DFT results

CdI2-type silicon(IV) sulfide by r2SCAN+rVV10 => D_calc 2.79 g/cm3, energy relative to competing phases 100 meV atom⁻¹, cohesive energy per atom 4.30 eV per atom [lab value: SiS2 (Ibam): density = 2020 kg/m³, or 2.02 g/cm³ (298 K), cohesive energy = 4.21 eV per atom (heats of formation)]
PtGe2 (platinum digermanide) in Pnnm, no. 58, NM calculation by r²SCAN => D_calc 10.64 g/cm3, cohesive energy per atom 4.80 eV per atom, DOS(E_F) 0.341 per eV per atom